DFT results

formula, space group, system, functional, V/N [Å³ per atom]
cubic SrTaO₃, -, -, r²SCAN, 13.1
Ga₅Al₃As₈, Cm, -, LDA, 22.2
RbTlAg₂Te₂, Pmma, "P2/m ordering, 50% unlike pairs", PET-OMAD-S (machine-learned potential), 31.0
Ge₂MgSSe₂, P3̄m1, -, GGA-PBEsol, 20.5